{"compound": "Bi2 Hf2 Pd1 Ru1", "space_group": "I-42d", "system": "Ru vacancy defect, at the chemical potential limit most favorable to the defect", "method": "r²SCAN with HSE06 band edges", "defect formation energy at the valence band maximum (q = +2) [eV]": 0.27, "defect formation energy at the valence band maximum (q = +1) [eV]": 0.81, "defect formation energy at the valence band maximum (q = 0) [eV]": 1.35}
{"compound": "Cd1 Cs1 O9 P3", "space_group": "Pnma", "system": "interstitial H atom, at the chemical potential limit most favorable to the defect", "method": "r²SCAN with HSE06 band edges", "defect formation energy at the valence band maximum (q = +1) [eV]": -2.01, "defect formation energy at the valence band maximum (q = -1) [eV]": 5.70}
{"compound": "As1 B1 Ba3 O3", "space_group": "P63/mmc", "system": "Si atom occupying a B lattice site, at the chemical potential limit most favorable to the defect", "method": "r²SCAN with HSE06 band edges", "defect formation energy at the valence band maximum (q = +1) [eV]": 1.09, "defect formation energy at the valence band maximum (q = 0) [eV]": 1.60, "defect formation energy at the valence band maximum (q = -1) [eV]": 2.77}
{"compound": "Ge1 O4 Zr1", "space_group": "I41/a", "system": "Ge vacancy defect, at the chemical potential limit most favorable to the defect", "method": "r²SCAN with HSE06 band edges", "defect formation energy at the valence band maximum (q = +2) [eV]": 3.21, "defect formation energy at the valence band maximum (q = +1) [eV]": 4.60, "defect formation energy at the valence band maximum (q = 0) [eV]": 6.54, "defect formation energy at the valence band maximum (q = -1) [eV]": 8.58, "defect formation energy at the valence band maximum (q = -2) [eV]": 10.88, "defect formation energy at the valence band maximum (q = -3) [eV]": 13.54}
{"compound": "beta-NaBH4", "space_group": "P42/nmc", "system": "Mg atom occupying a Na lattice site, chemical potential limit: equilibrium with host decomposition phases", "method": "r²SCAN with HSE06 band edges", "remark": "further charges may be stable", "defect formation energy at the valence band maximum (q = +1) [eV]": -3.09, "defect formation energy at the valence band maximum (q = 0) [eV]": 3.08, "defect formation energy at the valence band maximum (q = -1) [eV]": 9.19}
{"compound": "LiSbF6", "space_group": "R-3", "system": "interstitial H, in the growth that favours it most", "method": "r²SCAN with HSE06 band edges", "defect formation energy at the valence band maximum (q = +1) [eV]": -3.70, "defect formation energy at the valence band maximum (q = 0) [eV]": 2.18, "defect formation energy at the valence band maximum (q = -1) [eV]": 8.51}
{"compound": "Ag2BeSnS4", "space_group": "I-4", "system": "Co on Sn's site, in the growth that favours it most", "method": "r²SCAN with HSE06 band edges", "defect formation energy at the valence band maximum (q = +2) [eV]": 1.49, "defect formation energy at the valence band maximum (q = +1) [eV]": 1.03, "defect formation energy at the valence band maximum (q = 0) [eV]": 1.41, "defect formation energy at the valence band maximum (q = -1) [eV]": 2.21, "defect formation energy at the valence band maximum (q = -2) [eV]": 3.80, "defect formation energy at the valence band maximum (q = -3) [eV]": 6.50}
{"compound": "Cu3 K1 Te2", "space_group": "C2/m", "system": "Sb atom occupying a Te lattice site, 4i site, fractional coordinates 0.2, 0, 0.7, growth regime where this defect forms most readily", "method": "r²SCAN with HSE06 band edges", "defect formation energy at the valence band maximum (q = 0) [eV]": 0.89, "defect formation energy at the valence band maximum (q = -1) [eV]": 0.92}
{"compound": "B2 K2 O6 Zr1", "space_group": "R-3m", "system": "Al atom occupying a Zr lattice site, at the chemical potential limit most favorable to the defect", "method": "r²SCAN with HSE06 band edges", "remark": "further charges may be stable", "defect formation energy at the valence band maximum (q = 0) [eV]": 1.69, "defect formation energy at the valence band maximum (q = -1) [eV]": 3.16}
{"compound": "Nb3SBr7", "space_group": "P3m1", "system": "O on Br's site, site 3d at 0.83 0.17 0.73, in the growth that favours it most", "method": "r²SCAN+rVV10 with HSE06 band edges", "defect formation energy at the valence band maximum (q = +1) [eV]": 0.44, "defect formation energy at the valence band maximum (q = 0) [eV]": 0.81, "defect formation energy at the valence band maximum (q = -1) [eV]": 2.03}
{"compound": "Ca4 N4 Si1", "space_group": "P21/c", "system": "Li atom occupying a Ca lattice site, 4e position (0.35, 0.65, 0.23), grown under conditions most conducive to this defect", "method": "r²SCAN with HSE06 band edges", "defect formation energy at the valence band maximum (q = +1) [eV]": 2.19, "defect formation energy at the valence band maximum (q = 0) [eV]": 1.88, "defect formation energy at the valence band maximum (q = -1) [eV]": 2.59}
{"compound": "YCuTeS", "space_group": "P21/c", "system": "N on Te's site, in the growth that favours it most", "method": "r²SCAN with HSE06 band edges", "defect formation energy at the valence band maximum (q = 0) [eV]": 3.09, "defect formation energy at the valence band maximum (q = -1) [eV]": 3.10}
{"compound": "2H-WSe2", "system": "interstitial Mg atom, at the chemical potential limit most favorable to the defect", "method": "r²SCAN+rVV10 with HSE06 band edges", "remark": "further charges may be stable", "defect formation energy at the valence band maximum (q = +2) [eV]": 1.37, "defect formation energy at the valence band maximum (q = +1) [eV]": 2.56, "defect formation energy at the valence band maximum (q = 0) [eV]": 3.97}
{"compound": "Hg3 Mg1 Se4", "space_group": "P-43m", "system": "antisite Hg on the Se sublattice, at the chemical potential limit most favorable to the defect", "method": "r²SCAN+rVV10 with HSE06 band edges", "defect formation energy at the valence band maximum (q = +2) [eV]": -0.31, "defect formation energy at the valence band maximum (q = +1) [eV]": 0.44, "defect formation energy at the valence band maximum (q = 0) [eV]": 1.21}
{"compound": "Cd3 Hg1 S4", "space_group": "P-43m", "system": "antisite S on the Cd sublattice, at the chemical potential limit most favorable to the defect", "method": "r²SCAN+rVV10 with HSE06 band edges", "remark": "further charges may be stable", "defect formation energy at the valence band maximum (q = -2) [eV]": 4.99}
{"compound": "Cd4 Mg1 S5", "space_group": "R3m", "system": "native S interstitial, at the chemical potential limit most favorable to the defect", "method": "r²SCAN+rVV10 with HSE06 band edges", "defect formation energy at the valence band maximum (q = +2) [eV]": 1.03, "defect formation energy at the valence band maximum (q = +1) [eV]": 0.99, "defect formation energy at the valence band maximum (q = 0) [eV]": 1.23, "defect formation energy at the valence band maximum (q = -1) [eV]": 4.04, "defect formation energy at the valence band maximum (q = -2) [eV]": 6.29}